cesium sodium iodide (Cs3Na2I5) (No. 71) by r2SCAN+rVV10, averaged at 300 K -> mean hole effective mass mh* 2.84 m_0
SrCoF6 (R-3m) by r2SCAN+U -> heat of formation -2.76 eV atom⁻¹
intermetallic Ba12Ir2Au5 (No. 6) by r²SCAN -> density 7.10 g/cm3, formation energy with respect to competing phases 74 meV per atom, E_coh 3.39 eV atom⁻¹, DOS at the Fermi level 0.58 per eV per atom
half-Heusler TaFeSb (F-43m) by r²SCAN -> G-modulus 99 GPa, Young's modulus E 253 GPa
MnFe4SiB2 (No. 140) by r²SCAN -> density 6.90 g/cm3, formation energy with respect to competing phases 31 meV per atom, E_coh 5.15 eV atom⁻¹, DOS at the Fermi level 0.49 per eV per atom
GaPSe2S2 (No. 16), (011) surface by r2SCAN+rVV10 (remark: may be polar) -> surface energy per unit area 0.38 J/m^2
strontium aluminum oxide (SrAl2O4) (No. 4) by DD-RSH-CAM with spin-orbit coupling -> offset of the lowest direct gap above the band gap calculated with DD-RSH-CAM 0.09 eV
bismuth indium sulfide (BiInS3) (No. 62), temperature: 600, bands: hse06, carriers: electrons, doping: 19 by strained cells' levels (r2SCAN, without spin-orbit coupling) -> electron deformation potential 2.0 eV